| crystal | case | functional | remark | Morse estimate of the anharmonic vibrational wave number [1/cm] |
|---|---|---|---|---|
| (0001) face of beta-Si3N4 carrying 6.0 NH2 sites and 6.0 NH sites per nm² | band of the symmetric N-H stretch of hydrogen-bonded NH2 bonded to Si (one mode per cell) at the reacting site after the step Ru(dmbd)(CO)3 → Ru(dmbd)(CO)2* + CO (dmbd = 2,3-dimethylbutadiene), 1.5 nm² cell | r2SCAN+rVV10 | such values missed their lab check in r2SCAN+rVV10; the product may have lower forms; rough for a hydrogen-bonded group | 3372 |